Calculated properties

compound, space group, method, RPA formation energy per N atom [eV]
NbLiN₂, No. 51, derived from the RPA on formation and cohesion (on PBEsol's orbitals), -1.82